Simulation summary

Formula & Space group & System & expt. & Theory & Result \\
\hline
BaCu₄AsS₂ & No. 123 & - & - & r2SCAN & mass density 6.25 g/cm³; signed distance to the hull of all other phases (positive above) 40 meV atom⁻¹; cohesion energy 3.97 eV per atom; electronic DOS g(EF) 0.15 per eV per atom \\
rhenium oxide (Re₂O₇) & No. 148 & - & Re2O7 (P212121): density 6.103 g/cm³ (298 K); Re2O7 (rhombic, P212121): cohesive energy 5.2299 eV per atom (0 K) & r2SCAN & mass density 5.66 g/cm³; signed distance to the hull of all other phases (positive above) 38 meV atom⁻¹; cohesion energy 5.49 eV per atom \\
Ti13Nb4O4N15 & P-3m1 & - & - & PBEsol & mass density 5.81 g/cm³; signed distance to the hull of all other phases (positive above) 50 meV atom⁻¹; electronic DOS g(EF) 0.38 per eV per atom \\
ThScSi₃Cl & No. 63 & - & - & r2SCAN & mass density 5.45 g/cm³; cohesion energy 5.11 eV per atom; electronic DOS g(EF) 0.33 per eV per atom \\
Hf₉Si₈N₁₆ & No. 12 & no spin & - & r2SCAN & mass density 8.29 g/cm³; cohesion energy 6.57 eV per atom; electronic DOS g(EF) 0.172 per eV per atom \\
CrB-type TiB & - & no spin & TiB (Pnma): density 4.52 g/cm³, cohesive energy 279 kcal/mol (298 K) & r2SCAN & mass density 4.60 g/cm³; cohesion energy 6.33 eV per atom; electronic DOS g(EF) 0.464 per eV per atom \\
calcium nickel zinc germanide (CaNi₃₅Zn₂₂Ge₆) & No. 65 & - & - & r2SCAN & mass density 8.75 g/cm³; signed distance to the hull of all other phases (positive above) 78 meV atom⁻¹; cohesion energy 3.65 eV per atom; electronic DOS g(EF) 0.48 per eV per atom \\
ZrTe₂O₈ & No. 15 & - & - & r2SCAN & mass density 5.71 g/cm³; signed distance to the hull of all other phases (positive above) 59 meV atom⁻¹; cohesion energy 4.66 eV per atom \\